Calculated properties

Task: estimate the r²SCAN+rVV10 result for an M-phase (P21/c) Hf0.5Zr0.5O2 (111) film with 5 layers of metal ions and vacuum on both sides (alternating Hf and Zr planes, 1 H2O adsorbed per 49 Å² cell on each surface) (remark: not checked against measurements; sensitive to the arrangement of H).
Answer: effective coordination number (ECoN) of cation layer 1 from the higher-vacuum-level surface 5.9, effective coordination number (ECoN) of cation layer 2 from the higher-vacuum-level surface 6.6, effective coordination number (ECoN) of cation layer 3 from the higher-vacuum-level surface 6.7, effective coordination number (ECoN) of cation layer 4 from the higher-vacuum-level surface 6.6 and effective coordination number (ECoN) of cation layer 5 from the higher-vacuum-level surface 5.9

Task: estimate the r²SCAN+rVV10 result for an M-phase (P21/c) ZrO2 (-101) film with 8 layers of metal ions and vacuum on both sides (nothing adsorbed on either face) (remark: not checked against measurements).
Answer: effective CN in cation plane 1, numbered from the surface inward and averaged over both faces 4.8, effective CN in cation plane 2, numbered from the surface inward and averaged over both faces 6.8, effective CN in cation plane 3, numbered from the surface inward and averaged over both faces 6.9 and effective CN in cation plane 4, numbered from the surface inward and averaged over both faces 6.8

Q: What does r²SCAN+rVV10 give for a free-standing (001) slab of tetragonal (P42/nmc) HfO2 with 6 cation layers (clean surfaces, biaxial strain ε = +1.5%, indices of the 3.6 × 3.6 × 5.2 Å bulk cell) (remark: not checked against measurements; it may have no barrier to the lower form; only metastable)?
A: The effective CN in cation plane 1, numbered from the surface inward and averaged over both faces is 4.8, the effective CN in cation plane 2, numbered from the surface inward and averaged over both faces is 5.9 and the effective CN in cation plane 3, numbered from the surface inward and averaged over both faces is 6.0.